[HSE06@PBE] BaSeS3 (#11): calculated energy band gap = 1.82 eV
[r2SCAN+rVV10] GeSn2S3Se3 (#8): effective mass of electrons = 0.38 m_0
[vdW-DF-cx] FeNiB2 (P21/m), (010) surface, 9.1 Å film (remark: doubtful): DOS within ~0.2 eV of E_F = 0.456 states/eV per atom
[AM05] CdGa2GeN4 (#82), Ag_Cd, 1-in-4 doping, with +1.5% equibiaxial strain parallel to (001) (remark: doubtful): total spin magnetic moment of the cell = 0.333 Bohr magnetons, largest local spin magnetic moment μ_spin = 0.085 Bohr magnetons
[HSE06] GeSi3O8 (Cmmm), neutral Si vacancy (site 2 of 2), 24-atom cell: calculated max. energy gap near E_F = 4.689 eV, calculated energy gap between occupied and unoccupied states = 0.000 eV, total spin magnetic moment of the cell = 3.998 Bohr magnetons, largest local spin magnetic moment μ_spin = 0.620 Bohr magnetons
[PBE+D3(BJ)] ordered InSe0.5S0.5 (#164): formation enthalpy = -0.53 eV per atom
[PBE] RuNiAl2 (#123): a = 3.002 Å, length of lattice vector c = 5.727 Å, ρ_calc = 6.877 g/cm³, mean distance to the closest neighbouring atom = 2.560 Å, minimum atomic pair distance r_min = 2.559 Å
[PBE] La2O3 (#191), N_O, 1/18 substitution: energy of substitution = 5.38 eV
[optB88-vdW] ordered WS0.5Se1.5 (#26), 2D sheet, 1-layer-thick film: calculated energy band gap = 1.63 eV
[r2SCAN] ScVSn2 (Pmn21), (100) surface, 4.2 Å film: net spin moment = 0.76 μ_B/atom
[LDA] (100)-oriented ferroelectric orthorhombic ZrO2 surface, film thickness 5.2 Å: mean distance to the closest neighbouring atom = 1.997 Å, distance between the top and bottom atomic planes of the slab = 4.466 Å, minimum atomic pair distance r_min = 1.994 Å
[HSE06@PBE] Na2Zn2O3 (#14), V_O[0] (3-fold site), 28-atom supercell: calculated max. energy gap near E_F = 2.640 eV, calculated energy gap between occupied and unoccupied states = 2.640 eV
[PBE] half-Heusler TiPtSn (F-43m), neutral Sn vacancy, 24-atom cell, from the pure elements: E_f = 4.01 eV
[r2SCAN] CoNiB (#69): net spin moment = 0.49 μ_B/atom
[LDA] GaSb: average volume per atom = 27.8 Å³/atom
[r2SCAN] AlNi (#12): DOS within ~0.4 eV of E_F = 0.409 states/eV per atom
[LDA] NbNBr (P3m1) (remark: doubtful: it includes the strain energy of another functional's geometry): formation enthalpy = -1.17 eV per atom
[PBE] (111)-oriented fluorite-type SrF2 surface, film thickness 10.2 Å: mean distance to the closest neighbouring atom = 2.516 Å, distance between the top and bottom atomic planes of the slab = 8.376 Å, minimum atomic pair distance r_min = 2.511 Å
[HSE06@PBE] GeBi2Te4, S_Te (next to 3 Bi) in a sheet, 1/16 substitution (remark: doubtful): E_vac − E_CBM = 4.30 eV
[LDA] NbPSe (Immm), (001) surface, 18.6 Å film (remark: doubtful: it includes the strain energy of another functional's geometry): E_surf = 1.32 J/m2
[PET-OMAD-S+D3(BJ) (machine-learned potential)] Te2Se (C2) (remark: doubtful): enthalpy of mixing ΔH_mix with respect to pure P3121 tellurium and P3121 selenium = -28.85 meV/atom
[PBEsol] Bi4Sb2Te9, Pb_Sb in a sheet, 1/4 substitution: calculated max. energy gap near E_F = 0.731 eV, calculated energy gap between occupied and unoccupied states = 0.000 eV
[PBEsol] NaBi, thin film exposing the (110) face, film thickness ~14 Å, {100}-oriented with respect to the parent cubic axes, Li in place of the outermost Na: work function = 3.68 eV
[PBEsol] TiO2, (110) film, about 10 Å thick, with Se for the outermost O: mean distance to the closest neighbouring atom = 1.980 Å, thickness between the outermost atoms = 10.70 Å, d_NN between a substituted site and the rest of the film = 2.526 Å
[PBEsol] La2MnGa6, (111) film, about 10 Å thick (on the ordered crystal's own axes): DOS within ~0.2 eV of E_F = 0.602 states/eV per atom, DOS spin polarization near E_F = 9.34 %, largest local spin magnetic moment μ_spin = 2.488 Bohr magnetons
[MACE-MPA-0 (machine-learned potential)] Sn4S4SeTe3 (Cm), neutral Se-on-Sn antisite (next to 4 S, 1 Se and 1 Te), 24-atom cell, from the pure elements: E_f = 1.91 eV
[LDA] ordered HfVS1.5Se2.5, 2D sheet (remark: doubtful: it includes the strain energy of another functional's geometry): formation enthalpy = -1.06 eV per atom
[LDA] (11-20)-oriented ordered AlAs0.5P0.5 surface (#156), film thickness 11.9 Å: calculated energy band gap = 1.57 eV
[r2SCAN] Cd4HgSe2Te3 (Imm2), neutral Hg-on-Cd antisite (site 2 of 4), 30-atom cell: average outward displacement of the defect's nearest neighbors = 0.018 Å, maximum atomic displacement in the host lattice = 0.038 Å
[r2SCAN] Nb8As3P5 (Cm), neutral P-on-Nb antisite (site 7 of 8), 32-atom cell: DOS within ~0.4 eV of E_F = 0.348 states/eV per atom
[PET-OMat-S (machine-learned potential)] BaSrZnAs2 (#156): formation enthalpy = -0.81 eV per atom
[LDA] ordered Ba0.5Sr0.5ZrO3 (#123): formation enthalpy = -3.67 eV per atom